Simulation summary

With HSE06, we obtain for Cd<sub>2</sub>Zn<sub>2</sub>Te<sub>3</sub>S (Cm, no. 8) a theoretical energy gap of 1.20 eV. Calculations on Hf<sub>2</sub>RuRh (P4/mmm, no. 123) with vdW-DF3-opt2 yield an elastic constant C<sub>13</sub> of 171.4 GPa, an elastic constant C<sub>33</sub> of 250.6 GPa, an elastic constant C<sub>44</sub> of 68.86 GPa, a Poisson's ratio from the Hill-averaged bulk and shear moduli of 0.362, a polycrystalline longitudinal sound velocity of 4.504 km s⁻¹ and a polycrystalline shear wave velocity of 2.097 km s⁻¹. With PBEsol, we obtain for a neutral native vanadium interstitial in TlGeVCl<sub>6</sub> (P312, no. 149) (27 atoms/cell) a net spin magnetisation per cell of 11 μB and a maximum atom-resolved spin moment of 2.321 μB. Calculations on substitutional Pb on the W site in tungsten digermanide (I4/mmm, no. 139) (11.1% Pb substitution) with r2SCAN yield a length of lattice vector a of 3.385 Å, a unit-cell parameter c of 8.321 Å, a mean dopant-site bond length (CN = 10) of 2.884 Å and a per-atom volume change ΔV/V<sub>0</sub> of 5.546 %. With HSE06, we obtain for substitutional Cu on the Ag site in orthorhombic silver aluminate (site fraction 1/8) (remark: doubtful: a label or description may not fit the structure that was computed) a mean dopant-site bond length (CN = 4) of 2.221 Å. With PBEsol, we obtain for a Cu<sub>7</sub>Al<sub>3</sub>(110) slab (C2/m, no. 12) (slab thickness = 3.6 Å) (remark: doubtful: the cells may differ in a second way, such as a distortion that only some of them made, so their differences needn't come from the stated change) an E<sub>vac</sub> − E<sub>F</sub> of 4.50 eV. With r2SCAN, we obtain for the neutral Cr vacancy in K<sub>2</sub>SrCr<sub>2</sub>O<sub>8</sub> (R-3m, no. 166) (26 atoms/cell) (remark: doubtful: the cell's symmetry or starting geometry may have kept it from a lower structure) a theoretical maximum gap around the Fermi energy of 2.191 eV and a theoretical E<sub>gap</sub> (HOMO-LUMO) of 2.191 eV. With HSE06+D3(BJ), we obtain for AlGaSn<sub>2</sub>Te<sub>2</sub> (P2/m, no. 10) an average volume per atom of 30.8 Å³ per atom. Calculations on Zr2TiSi2 (P4/mbm) with HSEsol yield an electronic DOS in a window of about ±0.4 eV centered on the Fermi energy of 0.656 states/eV per atom. Calculations on the (100) surface of SrHF (P4/nmm) (14.3 Å film) with PBEsol+D3 yield an IP of 3.91 eV. With PET-OMat-S (machine-learned potential), we obtain for neutral antisite Ni on the Ti sublattice in TiNi<sub>4</sub>Au (F-43m, no. 216) (vs. pure elements, 24 atoms/cell) a ΔE<sub>f</sub> of 3.03 eV. Calculations on MgAg<sub>2</sub>GeO<sub>4</sub> (I-4, no. 82) with SevenNet-0 (machine-learned potential) yield an incompressibility of 86 GPa. Calculations on neutral antisite Ga on the P sublattice in Ga<sub>3</sub>NP<sub>2</sub> (Imm2, no. 44) (vs. pure elements, 30 atoms/cell) with PBEsol yield a ΔE<sub>f</sub> of 2.30 eV. With r2SCAN, we obtain for a (101) surface slab of Y<sub>3</sub>Rh<sub>2</sub>Sn (film thickness ~10 Å, plane indexed on the ordered lattice, Co replacing the outermost Rh atoms) a theoretical energy gap of 0.00 eV. Calculations on a Fr<sub>2</sub>Zn<sub>2</sub>Te<sub>3</sub>(010) slab (C2/m, no. 12) (slab thickness = 4.5 Å) with mBEEF (remark: doubtful: the cells may differ in a second way, such as a distortion that only some of them made, so their differences needn't come from the stated change) yield a CBM depth below vacuum of 2.20 eV. Calculations on substitutional S on the Cl site in CaYO<sub>2</sub>Cl (C2/m, no. 12) (site fraction 1/6) with r2SCAN yield a net spin magnetisation per cell of 1 μB and a maximum atom-resolved spin moment of 0.695 μB.